Computed values

Calculations on ordered Si0.5Sn0.5 [R-3m] with PET-OMat-S (machine-learned potential) yield a min. optical phonon freq. at Γ (imag. as negative) of 48.52 cm^-1.